AlClI$_3$(a) → AlI$_3$(a) + Cl(a) on the Al-terminated (100) face of NiAl
functional: r2SCAN+rVV10//rev-vdW-DF2
remark: this method puts whole depositions too far uphill; an adsorbate has partly split
energy change of the surface reaction, each species adsorbed on its own: 0.08 eV

reaction Ir(EtCp)(chd)* → Ir(cyclo[C(CHCH3)CHCHCHCH])(chd)* + H* on Ir(211) precovered with 1.6 (EtCp) per nm², 1.82 nm² cell, chd: 1,3-cyclohexadiene
functional: harmonic transition-state theory on RPBE//rev-vdW-DF2
remark: may be too fast, as any rise to the separated fragments isn't counted
log10 of the reactive sticking probability at 300 °C, assuming no blocking by the layer: -29.4

diamond-cubic Ge in Fd-3m, Y on Ge's site, at the measured lattice, charge 0, spin 1/2, about C3v symmetry, nucleus: Ge with 3 Ge at 2.51 to 2.52 Å and 1 Y at 3.58 Å, with the most spin
functional: r2SCAN on HSE06 geometries
remark: this charge is never the stable one; probably depends on the cell's size; sensitive to the k-mesh
Voronoi atomic spin population ρ: 0.152 electrons

reconstructed adsorbate-free β-Si$_3$N$_4$(0001), one impact of a neutral 5 eV Cl atom, incident along the normal, aimed at a point 0.1 Å from the highest Si atom, on a line that passes 0.10 Å from Si 0.6 Å below the top and 1.66 Å from N at the top, slab at 0 K
functional: r2SCAN molecular dynamics
remark: one trajectory, not a mean
final E$_k$(remaining atoms) at t = 251 fs: 1.51 eV
final potential energy gain after 251 fs: 0.29 eV
total energy absorbed by the damping that represents the bulk at the final time of 251 fs: 3.27 eV

bare monoclinic ZrO2(-111), band of the antisymmetric Si-C stretch of CH3 bonded to Si (mixed with the rock of CH3 bonded to Si; 2 modes per cell) at the reacting site after the step SiMe3(NMe2) → SiMe3* + NMe2*, 1.3 nm² cell
functional: r2SCAN+rVV10
remark: not checked against measurements; the product may have lower forms
infrared band strength per cell for out-of-plane polarisation: 0.1 km/mol

NbN in P-6m2, Ti on Nb's site
functional: optB86b-vdW on r2SCAN geometries
remark: not checked against measurements
solution energy of Ti relative to bulk Ti and bulk Nb: -0.63 eV

reaction Rh(C2H4)2(acac)* → Rh(C2H4)(acac)* + C2H4* on Rh(111) precovered with 5.7 NH per nm², 1.57 nm² cell, acac: acetylacetonate
functional: harmonic transition-state theory on rev-vdW-DF2
remark: this method missed its lab check on clean surfaces' barriers; the barrier may be far too high, as the path may not begin at the reactant's lowest pose; DFT didn't follow the whole path; may be too fast, as any rise to the separated fragments isn't counted
decadic logarithm of the forward rate coefficient in s⁻¹ at 200 °C: 0.0
decadic logarithm of the forward rate coefficient in s⁻¹ at 300 °C: 2.2
decadic logarithm of the forward rate coefficient in s⁻¹ at 400 °C: 3.7

bare Ru(0001), band of the rock of CH3 bonded to three Ru (the higher in wavenumber of 2 such; one mode per cell) at the reacting site after the step OMe* → O* + CH3* (earlier: OMe is adsorbed alone), 1.0 nm² cell
functional: DFT-PBEsol
remark: such values missed their lab check in r2SCAN+rVV10; the product may have lower forms
harmonic wavenumber: 445 1/cm

GeAsSe in Pnna, interstitial Pd, with the pure elements as reservoirs
functional: r2SCAN+rVV10 with HSE06 band edges
remark: a lower state may be missing; not checked against measurements
E$_{form}$ (E$_F$ at midgap): 0.49 eV
defect charge state q (E$_F$ at midgap): 0.00 e

gallium antimonide (GaSb) in F$\bar{4}$3m, No. 216, under a constant hydrostatic pressure of 4 GPa, in tension along [111], other stresses relaxed, stress and strain counted from the hydrostatic state
functional: DFT-r2SCAN
H(ε = 15%) − H(ε = 0) in tension: 186.9 meV per atom
H(ε = 17.5%) − H(ε = 0) in tension: 242.5 meV per atom
H(ε = 20%) − H(ε = 0) in tension: 300.0 meV per atom
H(ε = 22.5%) − H(ε = 0) in tension: 358.0 meV per atom
H(ε = 25%) − H(ε = 0) in tension: 415.0 meV per atom

gas-phase protolysis Cu(dmap)2 + (CH3)2NNH2 → Cu(CH3N(CH3)NH)(dmap) + Hdmap, Hdmap: 1-dimethylamino-2-propanol, dmap: 1-dimethylamino-2-propoxide
functional: transition-state theory with Eckart tunneling on r2SCAN-D4//ωB97X-D3(BJ)
remark: the same calculation in ωB97M-V missed its lab check on rates
log₁₀[k$_∞$(100 °C)/(cm³ molec⁻¹ s⁻¹)]: -18.8
log₁₀[k$_∞$(200 °C)/(cm³ molec⁻¹ s⁻¹)]: -18.0
log₁₀[k$_∞$(300 °C)/(cm³ molec⁻¹ s⁻¹)]: -17.7
log₁₀[k$_∞$(400 °C)/(cm³ molec⁻¹ s⁻¹)]: -17.4

the gas-phase dissociative electron attachment e⁻ + BMe2(dmp) → BMe2⁻ + dmp, dmp: 3-dimethylaminopropyl
functional: CCSD(T)//ωB97X-D3(BJ)
remark: not checked against measurements
thermochemical onset at 0 K: 4.86 eV

the gas-phase abstraction Zn(C2H5)2 + O → Zn(C2H4)(C2H5) + OH
functional: PW6B95-D3(BJ)//ωB97X-D3(BJ)
heat of reaction ΔH at 298 K: -44.3 kJ mol⁻¹

gaseous Ni(C2Me2)(CO)2, name: (2-butyne)dicarbonylnickel
functional: binary-encounter-Bethe (BEB) theory on G0W0 levels//ωB97X-D3(BJ)
remark: not checked against measurements
total electron ionization cross section at 50 eV: 17.9 Å²
total electron ionization cross section at 70 eV: 19.8 Å²
total electron ionization cross section at 100 eV: 20.1 Å²
total electron ionization cross section at 200 eV: 17.4 Å²
total electron ionization cross section at 500 eV: 11.1 Å²
total electron ionization cross section at 1000 eV: 6.98 Å²

hydroxylated monoclinic HfO2(-111), with 2.3 terminal OH and 2.3 bridging OH per nm², band of the C-C stretch of CH bonded to two C and Ru (mixed with the bend of CH bonded to two C and Ru; 3 modes per cell) at the reacting site after the step O-H* + Ru(EtCp)(dmpd) → O-Ru(EtCp)* + Hdmpd (dmpd = 2,4-dimethylpentadienyl), 1.3 nm² cell
functional: rev-vdW-DF2
remark: the product may have lower forms
average length of the stretching bonds: 1.440 Å

the reaction TaCl* → Ta* + Cl* on Al-terminated Al3Ta(110) precovered with 8.6 C per nm², 1.4 nm² cell
functional: harmonic transition-state theory on rev-vdW-DF2
remark: this method missed its lab check on clean surfaces' barriers; the surface itself rearranges; the layer has a lower arrangement that the search missed; the saddle has no imaginary mode on a rigid slab; may include a further rebuilding of the surface
decadic logarithm of the forward rate coefficient in s⁻¹ at 200 °C: 2.2
decadic logarithm of the forward rate coefficient in s⁻¹ at 300 °C: 4.0
decadic logarithm of the forward rate coefficient in s⁻¹ at 400 °C: 5.2

(010)-oriented monoclinic ZrO$_2$ between two (001)-oriented TiN electrodes with O added at an areal density of 5.5 nm⁻², added F atom (bonded to 5 Ti at 2.18 to 2.41 Å; in the electrode's outer plane) at F on N's site (in the electrode's outer plane) in a stack
functional: PBEsol ΔSCF on r2SCAN geometries
remark: atoms' shifts narrowly missed their lab check; one small model of the interface; the oxide's binding energies are probably too high
F 1s BE (vs. E$_F$, calibrated to one measured line): 685.53 eV

amorphous mixed oxide of indium, gallium and zinc in the atomic proportions 3:2:1, Ga atom (bonded to 4 O; 3.27 Å from the defect) at an O vacancy holding one H (charge +1; as H on metal; the missing O was bonded to 2 In, 1 Ga and 1 Zn; nearest metals Ga at 1.8 Å, Zn at 2.1 Å, In at 2.2 Å, In at 2.5 Å and In at 3.4 Å)
functional: LAK on r2SCAN geometries
remark: such values missed their lab check; a learned potential made the glass
C_Q(⁷¹Ga): 11.2 MHz

protolytic elimination of HCl from BCl(OCH$_3$)$_2$ + CH$_3$OH to form B(OCH$_3$)$_3$ in the gas phase
functional: CCSD(T)//ωB97X-D3(BJ)
remark: the same calculation in ωB97M-V missed its lab check on activation energies
activation enthalpy at 298 K relative to the separated reactants on the singlet surface: 25.5 kJ mol⁻¹

rhombohedral LaAlO3 in R-3c, B on La's site
functional: DD-RSH-CAM
lowest value of q among the stable charge states: -2 e

sphalerite (zinc sulphide), W interstitial ($\mathrm{W_{i}}$), with the pure elements as reservoirs
functional: rev-vdW-DF2 with HSE06 band edges
remark: a lower state may be missing; not checked against measurements
E$_{form}$ (E$_F$ at midgap): 5.85 eV
defect charge state q (E$_F$ at midgap): 1 e

C-type scandia, substitutional N on the O site (NO), net spin 1 μB at charge +4 and 2 μB at charge +3, in a metastable form at charge +3
functional: HISS
remark: it has rearranged away from the named sites; one charge is never the lowest (negative U); a lower electronic state was found; such values missed their lab check
PL FWHM (0 K, electron capture, initial charge +4): 0.57 eV
PL FWHM (0 K, hole capture, initial charge +3): 0.59 eV

V_Si near the SiO$_2$/Si$_{0.75}$Ge$_{0.25}$(001) interface (Si$_{0.75}$Ge$_{0.25}$ strain-relaxed), 1.2 Å into the Si0.75Ge0.25 from interface 1, at a site bonded to 1 Ge + 1 O + 2 Si
functional: DFT-r2SCAN
remark: one site in one model; includes a wider rearrangement of the stack; its rebonding leaves an atom further out short of a bond; not converged with the cell's size; the same calculation in HSE06 missed its lab check
effective U for charge state -1: 0.20 eV

BCl$_3$ on clean amorphous Al$_2$O$_3$, coverage 0.90 per nm², intact
functional: r2SCAN+rVV10
remark: one small patch, and a learned potential made the glass; at best metastable, as a reacted form is lower in r2SCAN+rVV10; a bond of the surface opens
surface preparation energy (distortion to the adsorption geometry): 1.33 eV
adsorbate deformation energy: 2.03 eV
interaction energy (E$_{int}$) of the distorted fragments, adsorbate and surface: -5.47 eV
non-local dispersion part of the adsorption energy: -0.29 eV
ZPE change on adsorption: 0.03 eV
maximum harmonic frequency of the adsorbate: 1048 1/cm